DFT results

r²SCAN run on Al3O3(PO4) [R3m] finished: enthalpy of formation = -3.05 eV per atom
r²SCAN+rVV10 run on As6S5 [P1], NM calculation finished: enthalpy of formation = -0.11 eV per atom
HSE run on KYH4 [R-3m] finished: calculated direct gap E_g^dir = 2.50 eV, calculated E_gap with SO coupling = 1.26 eV
r²SCAN run on GeRe2SiW10 [Pmma] finished: enthalpy of formation = -0.01 eV per atom